Computed values

formula, space group, functional, mean interband ε2 from 800 to 2500 nm
tetragonal YVMnGe₂, I4̄m2, r²SCAN, 20